DFT results

With r2SCAN+rVV10, we obtain for Hf2ReS3Se2Te (Cm) a mean Hf–neighbor distance (6 nearest neighbors) of 2.643 Å and a mean Re–neighbor distance (6 nearest neighbors) of 2.500 Å.